Simulation summary

Q: What does hybrid DFT (HSE06) give for double perovskite RuLa2LiO6 (+1.2% isotropic strain within the (001) plane)?
A: The calculated band gap is 2.28 eV.

Task: estimate the r2SCAN-L result for TiCr2 (space group Fd-3m) (at 4 GPa).
Answer: density of states within about 0.2 eV of the Fermi level 0.541 states/eV per atom

Q: What does DFT (r2SCAN) give for trigonal Zr3NbAl2C2 (zirconium niobium aluminum carbide) (space group P-3m1, no. 164) (P-3m1 ordering, 17% unlike pairs)?
A: The density is 5.569 g/cm³, the mean distance to the nearest neighbour is 2.439 Å, the lattice constant a is 3.260 Å and the lattice constant c is 28.81 Å.

Task: estimate the PBEsol+DMFT result for Zr3Fe2Co (space group P4/mmm).
Answer: largest lasting moment of a d shell in the paramagnet 0.407 μB, largest instantaneous moment of a d shell 1.720 μB and mass enhancement of the quasiparticles 1.608

Q: What does DFT (r2SCAN) give for cubic Lu-Pt-Al compound LuPt2Al (space group Fm-3m, no. 225)?
A: The volume is 17.1 Å³/atom.

Q: What does DFT-PBEsol give for hexagonal Mn-Mo compound Mn2Mo (space group P63/mmc, no. 194)?
A: The density is 9.526 g/cm³, the mean distance to the nearest neighbour is 2.429 Å, the lattice constant a is 4.652 Å, the lattice constant c is 7.658 Å and the mean distance from the Mn site to its 6 nearest neighbours is 2.344 Å.

Task: estimate the r2SCAN+D3(BJ) result for triclinic C12H12N2O2 (space group P-1, no. 2) (at p = 3 GPa).
Answer: volume 7.7 Å³/atom

Task: estimate the PET-OMat-S+D3(BJ) (machine-learned potential) result for orthorhombic ordered CdSe0.125Te0.875 (space group Pmm2, no. 25) (remark: without LO-TO splitting).
Answer: highest zone-center phonon 172 cm-1

Q: What does MACE-MPA-0 (machine-learned potential) give for cubic Zr-Ru-Cu-Al compound ZrRuCuAl (space group F-43m, no. 216)?
A: The shear modulus (Hill average) is 31.58 GPa, the Young's modulus (Hill average) is 88.95 GPa, the elastic constant C11 is 180.3 GPa, the elastic constant C12 is 152.6 GPa, the elastic constant C44 is 54.27 GPa and the Poisson's ratio (Hill average) is 0.408.

Q: What does DFT (r2SCAN) give for monoclinic ordered ScGa2Al0.5In0.5O6 (space group C2, no. 5) ([100] axis strained uniaxially by -2%)?
A: The energy relative to the unstrained cell is 2.622 meV/atom and the uniaxial stress, positive in tension is -3.444 GPa.

Task: estimate the EAM (force field) result for Ta4WMo3 (space group Fmmm).
Answer: shear modulus (Hill average) 91.12 GPa, Young's modulus (Hill average) 240.5 GPa, highest zone-centre vibration of the computed cell 236.6 cm⁻¹, energy relative to the Pmmm order -0.197 meV/atom, Poisson's ratio (Hill average) 0.320 and longitudinal speed of sound in a polycrystal 4.818 km/s

Q: What does DFT (r2SCAN) give for Sc2AlBN4 (space group Pm)?
A: The volume is 10.3 Å³/atom.

Task: estimate the PET-OMat-S+D3(BJ) (machine-learned potential) result for triclinic C6H6In2F2O4 (space group P-1, no. 2) (at p = 0.5 GPa).
Answer: volume 10.7 Å³/atom

Q: What does DFT (LDA) give for rhombohedral VTi4C2N3 (space group R3m, no. 160)?
A: The density of states within about 0.2 eV of the Fermi level is 0.346 states/eV per atom.

Task: estimate the MACE-MPA-0 (machine-learned potential) result for orthorhombic ordered Hg0.4Cd0.6Se0.8Te0.2 (space group Imm2, no. 44) (remark: without LO-TO splitting).
Answer: highest zone-center phonon 177 cm-1

Q: What does PBEsol+D3 give for triclinic ordered HgGe0.5Si0.5As2 (space group P1, no. 1) (remark: doubtful: it includes the strain energy of another functional's geometry)?
A: The energy relative to the I-4 order is 75.44 meV/atom.